First-principles data

Si3N4 on the polar faces of GaN, N atom (bonded to 4 Ga at 1.93 to 1.98 Å; 3.1 Å from the defect's centre; 6.0 Å into the GaN from the interface at the N face (000-1) of GaN) at an N vacancy (charge +1; 6.0 Å into the GaN from the interface at the N face (000-1) of GaN) in a stack / r2SCAN ΔSCF on HSE06 geometries (remark: atoms' shifts narrowly missed their lab check; one small model of the interface) / core-level N 1s binding-energy shift (relative to the mean line inside the GaN without the defect): 0.47 eV
wurtzite ZnO (P63mc), Mg on Zn's site next to a vacancy of O, net spin 1 μB at charge +1 and 0 μB at charge 0 / DFT-r2SCAN (remark: one charge is never the lowest (negative U); the pair isn't bound at some charges; this method missed its lab check) / transition level above valence band (+1/0): 0.54 eV / transition level below conduction band (+1/0): 0.72 eV
wurtzite GaN (P63mc), Cd on Ga's site next to Ge on Ga's site, charge +1, spin 1/2, about C1 symmetry, nucleus: Cd with 4 N at 2.13 to 2.27 Å, part of the defect, 2.27 Å from the atom with the most spin / DFT-HSE06 (remark: the isotropic part lacks core polarization) / principal ¹¹¹Cd hyperfine value (smallest in size): 352 MHz / principal ¹¹¹Cd hyperfine value (middle in size): 492 MHz / principal ¹¹¹Cd hyperfine value (largest in size): 502 MHz
bare β-Si3N4(0001), reaction SiCl3* → SiCl2* + Cl* (further dissociation; following Si2Cl6 → SiCl3* + SiCl3*; the grafted Si is bonded to one N of the surface; SiCl3 = trichlorosilyl), 1.50 nm² cell / r2SCAN+rVV10 (remark: the starting surface has a lower form) / Si-N distance at the transition state (a bond that the reaction forms): 3.27 Å / Si-Cl distance at the transition state (a bond that the reaction breaks): 2.28 Å / lower bound on the transition state's imaginary frequency: 131 cm-1